DFT results

bare Cu(111), Si atom (bonded to 2 H, and to 2 Cu of the surface) of intact adsorbed SiH2I2, coverage 1.14 per nm² by PBEsol ΔSCF on r2SCAN+rVV10 geometries (remark: not checked against measurements; partly dissociated, with a bond stretched by over 18%; at best metastable, as a reacted form is lower) -> ΔBE(Si 2p3/2) vs. Si bonded to 2 H and 2 I in SiH2I2(g) after adding Φ of the adsorbate-free surface -2.83 eV
α-cristobalite SiO2(101) slab with single (Q3) silanols at a coverage of 4.9 nm⁻², Si atom (in C4H12NO3Si; bonded to N and 2 C, and to O of the surface) of the adsorbed product of the step O-SiMe2(NMe2)* + O3 → O-SiMe(NMe2)(CH2-OOOH)* (earlier: SiMe2(NMe2)2 binds at O-H and loses NMe2 as HNMe2), coverage 0.61 per nm² by r2SCAN ΔSCF on r2SCAN+rVV10 geometries (remark: not checked against measurements; the product may have lower forms) -> Si 2p3/2 binding energy shift with respect to Si bound to 2 N and 2 C in gas-phase bis(dimethylamino)dimethylsilane 1.26 eV, initial-state part of the Si 2p3/2 shift (relative to Si bonded to 2 N and 2 C in gaseous SiMe2(NMe2)2) 1.78 eV, final-state (screening) part of the Si 2p3/2 shift (relative to Si bonded to 2 N and 2 C in gaseous SiMe2(NMe2)2) -0.52 eV
Mo(110) (clean surface), Si atom (in SiH; bonded to H, and to 4 Mo of the surface) of the adsorbed product of the step SiH2* → SiH* + H* (earlier: SiH4 dissociates at its bond to H, then the fragment gives H to the face), coverage 0.89 per nm² by PBEsol ΔSCF on r2SCAN+rVV10 geometries (remark: not checked against measurements; the product may have lower forms) -> ΔEB(Si 2p3/2) relative to Si bound to 4 H in SiH4(g), with the adsorbate-free work function φ added to the Fermi-referenced EB -3.57 eV
clean (110)-oriented NiAl surface, Si atom (bonded to 2 H and 2 N, and to 2 Ni of the surface) of intact adsorbed SiH2(NMe2)2, coverage 1.08 per nm² by r2SCAN ΔSCF on r2SCAN+rVV10 geometries (remark: not checked against measurements) -> core-level Si 2p3/2 binding-energy shift (relative to Si bonded to 2 H and 2 N in gaseous SiH2(NMe2)2, after adding the adsorbate-free surface's work function) -0.54 eV, initial-state part of the Si 2p3/2 shift (relative to Si bonded to 2 H and 2 N in gaseous SiH2(NMe2)2, after adding the adsorbate-free surface's work function) 2.35 eV, final-state (screening) part of the Si 2p3/2 shift (relative to Si bonded to 2 H and 2 N in gaseous SiH2(NMe2)2, after adding the adsorbate-free surface's work function) -2.89 eV
bare β-Si3N4(0001), Si atom (in Cl3Si; bonded to 3 Cl, and to N of the surface) of reacted SiCl4 (split into Cl3Si (on N and Si) and Cl (on Si)), coverage 0.67 per nm² by PBEsol ΔSCF on r2SCAN+rVV10 geometries (remark: not checked against measurements; the surface is metastable, as it has a lower form; other products may be lower) -> Si 2p3/2 binding energy shift relative to Si bonded to 4 Cl in gas-phase SiCl4 -0.95 eV
surface-hydroxylated m-HfO2(-111) (2.3 OH_t and 2.3 OH_br per nm²), Si atom (bonded to 3 O and C, and to O of the surface) of intact adsorbed Si(nPr)(OMe)3, coverage 0.76 per nm² by PBEsol ΔSCF on r2SCAN+rVV10 geometries (remark: not checked against measurements) -> core-level Si 2p3/2 binding-energy shift (relative to Si bonded to 3 O and C in gaseous Si(nPr)(OMe)3) -0.12 eV
clean α-Al2O3(0001), Si atom (bonded to 3 H and N, and to O of the surface) of intact adsorbed trisilylamine, coverage 0.73 per nm² by r2SCAN ΔSCF on r2SCAN+rVV10 geometries (remark: not checked against measurements; at best metastable, as a reacted form is lower) -> Si 2p3/2 binding energy shift relative to Si bonded to 3 H and N in gas-phase SiH3(NSi2H6) -0.15 eV, initial-state part of the Si 2p3/2 shift (relative to Si bonded to 3 H and N in gaseous SiH3(NSi2H6)) 1.04 eV, final-state (screening) part of the Si 2p3/2 shift (relative to Si bonded to 3 H and N in gaseous SiH3(NSi2H6)) -1.19 eV
Ru(0001) slab with an ordered (2×2) overlayer of O adatoms in threefold hcp positions (¼ monolayer), Si atom (bonded to 3 Cl and Si) of intact adsorbed Si2Cl6, coverage 0.99 per nm² by r2SCAN ΔSCF on r2SCAN+rVV10 geometries (remark: not checked against measurements; at best metastable, as a reacted form is lower) -> Si 2p3/2 XPS chemical shift vs. Si bonded to 3 Cl and Si in Si2Cl6 vapor with the adsorbate-free substrate's work function added -2.35 eV, Si 2p3/2 BE shift due to initial-state effects (reference: Si attached to 3 Cl and one other Si in an isolated Si2Cl6 molecule, after addition of the work function of the surface without adsorbate) -0.08 eV, screening contribution to the Si 2p3/2 binding energy shift with respect to Si bound to 3 Cl and Si in gaseous Si2Cl6 (adsorbate-free surface work function added) -2.27 eV
clean (100)-oriented TiN surface, Si atom (bonded to 3 H and N, and to N of the surface) of intact adsorbed SiH3(NiPr2), coverage 0.86 per nm² by PBEsol ΔSCF on r2SCAN+rVV10 geometries (remark: not checked against measurements) -> Si 2p3/2 core-level shift (CLS) referenced to Si coordinated by 3 H and N in gas-phase SiH3(NiPr2), aligned to the vacuum level by adding the adsorbate-free surface's work function -2.00 eV
clean NiSi(010) (Pnma setting, b the shortest axis), Si atom (in ClH2Si; bonded to 2 H and Cl, and to Si of the surface) of reacted SiH2Cl2 (split into ClH2Si (on Ni and Si) and Cl (on Si)), coverage 0.89 per nm² by PBEsol ΔSCF on r2SCAN+rVV10 geometries (remark: not checked against measurements; the thin slab distorts; the surface is metastable, as it has a lower form; other products may be lower) -> ΔBE(Si 2p3/2) vs. Si bonded to 2 H and 2 Cl in SiH2Cl2(g) after adding Φ of the adsorbate-free surface -3.34 eV
bare Si(100), with buckled dimers (p(2×2)), Si atom (in C3H10NSi; bonded to N and 3 C) of reacted SiMe3(NHSiMe3) (split into C3H9Si (on Si) and C3H10NSi (on Si)), coverage 0.85 per nm² by r2SCAN ΔSCF on r2SCAN+rVV10 geometries (remark: not checked against measurements; other products may be lower) -> core-level Si 2p3/2 binding-energy shift (relative to Si bonded to N and 3 C in gaseous SiMe3(NHSiMe3)) -0.49 eV, initial-state part of the Si 2p3/2 shift (relative to Si bonded to N and 3 C in gaseous SiMe3(NHSiMe3)) 0.89 eV, final-state (screening) part of the Si 2p3/2 shift (relative to Si bonded to N and 3 C in gaseous SiMe3(NHSiMe3)) -1.38 eV
Ir(111) (clean surface), Si atom (in C2H6Si; bonded to 2 C, and to 2 Ir of the surface) of the adsorbed product of the step SiMe3* → SiMe2* + Me* (earlier: SiMe3(NMe2) dissociates at its bond to NMe2), coverage 0.98 per nm² by RPBE ΔSCF on r2SCAN+rVV10 geometries (remark: not checked against measurements; the product may have lower forms) -> core-level Si 2p3/2 binding-energy shift (relative to Si bonded to N and 3 C in gaseous SiMe3(NMe2), after adding the adsorbate-free surface's work function) -1.21 eV
Si0.5Ge0.5(100)(2×1) surface with one hydrogen atom bonded to each end of every dimer, Si atom (in C3H9Si; bonded to 3 C, and to Si of the surface) of the adsorbed product of the step Si-H* + SiMe3(NMe2) → Si-SiMe3* + HNMe2, coverage 0.82 per nm² by PBEsol ΔSCF on r2SCAN+rVV10 geometries (remark: not checked against measurements; one random arrangement of the alloy; the product may have lower forms) -> Si 2p3/2 binding energy shift with respect to Si bound to one N and 3 C in gaseous (dimethylamino)trimethylsilane -1.36 eV
bare AlN(10-10), Si atom (in ClH2Si; bonded to 2 H and Cl, and to N of the surface) of reacted SiH2Cl2 (split into ClH2Si (on Al and N) and Cl (on Al)), coverage 1.08 per nm² by HSE06 ΔSCF on r2SCAN+rVV10 geometries (remark: not checked against measurements; other products may be lower) -> Si 2p3/2 CLS (reference: Si bonded to 2 H and 2 Cl in SiH2Cl2 gas) -2.03 eV
Co(0001) (clean surface), Si atom (in H5NSi3; bonded to 2 H and N, and to 3 Co of the surface; one of 2 alike) of reacted trisilylamine (split into H8NSi3 (on Co) and H (on Co)), coverage 1.19 per nm² by RPBE ΔSCF on r2SCAN+rVV10 geometries (remark: not checked against measurements; other products may be lower) -> Si 2p3/2 core-level shift (CLS) referenced to Si coordinated by 3 H and N in gas-phase SiH3(NSi2H6), aligned to the vacuum level by adding the adsorbate-free surface's work function -2.22 eV
Rh(111) (clean surface), Si atom (in ISi; bonded to I, and to 3 Rh of the surface) of reacted SiI4 (split into ISi (on Rh) and 3 × I (on Rh)), coverage 1.01 per nm² by RPBE ΔSCF on r2SCAN+rVV10 geometries (remark: not checked against measurements; other products may be lower) -> ΔEB(Si 2p3/2) relative to Si bound to 4 I in SiI4(g), with the adsorbate-free work function φ added to the Fermi-referenced EB -4.11 eV
clean (110)-oriented GaAs surface, Si atom (in Cl3Si; bonded to 3 Cl, and to As of the surface) of reacted SiCl4 (split into Cl3Si (on As) and Cl (on Ga)), coverage 0.74 per nm² by PBEsol ΔSCF on r2SCAN+rVV10 geometries (remark: not checked against measurements; other products may be lower) -> Si 2p3/2 binding energy shift relative to Si bonded to 4 Cl in gas-phase SiCl4 -2.41 eV
bare MgO(100), Si atom (bonded to 4 Cl, and to O of the surface) of intact adsorbed SiCl4, coverage 0.71 per nm² by HSE06 ΔSCF on r2SCAN+rVV10 geometries (remark: not checked against measurements; a bond of the surface opens) -> Si 2p3/2 binding energy shift relative to Si bonded to 4 Cl in gas-phase SiCl4 -2.23 eV
clean C54-TiSi2(001), Si atom (bonded to 2 H and 2 I) of intact adsorbed SiH2I2, coverage 0.64 per nm² by PBEsol ΔSCF on r2SCAN+rVV10 geometries (remark: not checked against measurements; the thin slab distorts; the surface is metastable, as it has a lower form; at best metastable, as a reacted form is lower) -> ΔBE(Si 2p3/2) vs. Si bonded to 2 H and 2 I in SiH2I2(g) after adding Φ of the adsorbate-free surface -3.05 eV
distorted cubic TaN(100) without adsorbates, Si atom (in C3H10NSi; bonded to N and 3 C) of reacted SiMe3(NHSiMe3) (split into C3H10NSi (on Ta) and C3H9Si (on Ta)), coverage 0.65 per nm² by r2SCAN ΔSCF on r2SCAN+rVV10 geometries (remark: not checked against measurements; the thin slab distorts; the surface is metastable, as it has a lower form; the slab is probably too thin, so it may be 0.4 eV off; other products may be lower) -> core-level Si 2p3/2 binding-energy shift (relative to Si bonded to N and 3 C in gaseous SiMe3(NHSiMe3), after adding the adsorbate-free surface's work function) -1.45 eV, initial-state part of the Si 2p3/2 shift (relative to Si bonded to N and 3 C in gaseous SiMe3(NHSiMe3), after adding the adsorbate-free surface's work function) 0.25 eV, final-state (screening) part of the Si 2p3/2 shift (relative to Si bonded to N and 3 C in gaseous SiMe3(NHSiMe3), after adding the adsorbate-free surface's work function) -1.70 eV
W(110) (clean surface), Si atom (bonded to O and 3 C) of intact adsorbed SiMe3(OMe), coverage 0.88 per nm² by r2SCAN ΔSCF on r2SCAN+rVV10 geometries (remark: not checked against measurements; the hole is probably overscreened in this small cell) -> core-level Si 2p3/2 binding-energy shift (relative to Si bonded to O and 3 C in gaseous SiMe3(OMe), after adding the adsorbate-free surface's work function) 0.24 eV, final-state (screening) part of the Si 2p3/2 shift (relative to Si bonded to O and 3 C in gaseous SiMe3(OMe), after adding the adsorbate-free surface's work function) -1.76 eV
bare amorphous InGaZnO4, Si atom (in C2H8NSi; bonded to 2 H and N, and to O of the surface) of reacted SiH3(NMe2) (split into C2H8NSi (on O and Zn) and H (on Ga)), coverage 0.86 per nm² by r2SCAN ΔSCF on r2SCAN+rVV10 geometries (remark: not checked against measurements; one small patch, and a learned potential made the glass; other products may be lower) -> core-level Si 2p3/2 binding-energy shift (relative to Si bonded to 3 H and N in gaseous SiH3(NMe2)) 0.80 eV, initial-state part of the Si 2p3/2 shift (relative to Si bonded to 3 H and N in gaseous SiH3(NMe2)) 1.87 eV, final-state (screening) part of the Si 2p3/2 shift (relative to Si bonded to 3 H and N in gaseous SiH3(NMe2)) -1.07 eV
Si-face 4H-SiC(0001) with 1 ML of H in on-top sites, Si atom (in C3H9Si; bonded to 3 C, and to Si of the surface) of the adsorbed product of the step Si-H* + SiMe3(NMe2) → Si-SiMe3* + HNMe2, coverage 1.02 per nm² by r2SCAN ΔSCF on r2SCAN+rVV10 geometries (remark: not checked against measurements; the product may have lower forms) -> Si 2p3/2 binding energy shift with respect to Si bound to one N and 3 C in gaseous (dimethylamino)trimethylsilane -0.99 eV, initial-state part of the Si 2p3/2 shift (relative to Si bonded to N and 3 C in gaseous SiMe3(NMe2)) 0.75 eV, final-state (screening) part of the Si 2p3/2 shift (relative to Si bonded to N and 3 C in gaseous SiMe3(NMe2)) -1.74 eV
TiO2(110) (rutile, clean surface), Si atom (in C3H9Si; bonded to 3 C, and to O of the surface) of the adsorbed product of the step SiMe3(NMe2) → SiMe3* + NMe2*, coverage 0.87 per nm² by HSE06 ΔSCF on r2SCAN+rVV10 geometries (remark: not checked against measurements; the product may have lower forms) -> Si 2p3/2 binding energy shift with respect to Si bound to one N and 3 C in gaseous (dimethylamino)trimethylsilane 0.55 eV